1. Ca2RhPt3As4 (No. 115): r2SCAN V/N 18.9 Å^3/atom
2. ordered CsHg0.5Zn0.5F3 (No. 225): r2SCAN DOS effective mass m_d* of the conduction band 0.45 m₀, effective density of states in the conduction band at 300 K 7.7e+18 per cm³, valence-band hole effective mass 1.1 m₀, hole density-of-states effective mass 7.2 m₀, VB effective density of states at 300 K 4.9e+20 per cm³, VB1–VB2 splitting 0.00 eV
3. La4BiSb2Te (No. 10): r2SCAN+rVV10 plasma frequency 3.09 eV, RMS Fermi velocity 6.62 ×10⁵ m/s, electrical resistivity times electron MFP 34.3 ×10⁻¹⁶ Ω m², ħω_p,min 3.04 eV, ħω_p (max) 3.14 eV, electrical resistivity times electron mean free path (ρ·λ) for transport along the best axis 33.6 ×10⁻¹⁶ Ω m²
4. Sr2Zn3SnGe4 (No. 115): r2SCAN ħω_p (intraband, unscreened) 5.48 eV, minimum unscreened ħω_p over polarizations 0.66 eV, lowest plasmon frequency 13.16 eV, solar absorptance of an opaque sample 40 %, visible light transmittance of a 10 nm film 20 %, hyperbolic bandwidth 0.70 eV
5. C16H14O4 (P-1): r2SCAN+rVV10 hole mass along the a-axis 2.8 m₀
6. DyCo3P2 (No. 59): r2SCAN nearest-neighbour bond length d(Co–P) 2.16 Å, nearest-neighbour bond length d(Dy–P) 2.78 Å
7. NaZr2V3O12 (No. 167): r2SCAN shifted to the HSE06 gap refractive index perpendicular to the c axis at 589 nm 2.00, refractive index n_c at 589 nm 1.98
8. Sc4Ru5Sn (P4/mmm): r2SCAN average interband ε₂ between 800 and 2500 nm 18
9. Mg6Pd2Pt (No. 164): r2SCAN mean Bader charge on magnesium atoms 1.48 e, mean Bader charge on palladium atoms -3.12 e, mean Bader charge on platinum atoms -2.61 e
10. K6InBi3 (P-1): r2SCAN+rVV10 formation enthalpy -0.51 eV per atom
11. Zr3Zn4Se (I4/mcm): r2SCAN occupation n_4d per Zr atom 3.6, zirconium 4d band centre (filled states only, Fermi level at zero) -2.20 eV, occupation n_3d per Zn atom 9.9, zinc 3d band centre (filled states only, Fermi level at zero) -7.46 eV, occupation n_4p per Se atom 4.4, selenium 4p band centre (filled states only, Fermi level at zero) -5.37 eV
12. AgMnO3 (P4/mbm): r2SCAN+U V/N 10.3 Å^3/atom
13. YNi10Si2 (P4/nmm): r2SCAN largest on-site spin moment (sphere-integrated) 0.33 Bohr magnetons
14. Rb2AgCrSe4 (No. 70): r2SCAN+rVV10 density of states at the Fermi level 0.43 per eV per atom
15. SrRhGa2 (No. 62): r2SCAN L* value 76, a* coordinate in CIELAB color space 3, b* 4, chroma (C*_ab) 5
16. Pt6SnBi (No. 123): r2SCAN plasma frequency 3.07 eV, RMS Fermi velocity 3.85 ×10⁵ m/s, electrical resistivity times electron MFP 21.7 ×10⁻¹⁶ Ω m², ħω_p,min 2.76 eV, ħω_p (max) 3.21 eV, electrical resistivity times electron mean free path (ρ·λ) for transport along the best axis 19.1 ×10⁻¹⁶ Ω m²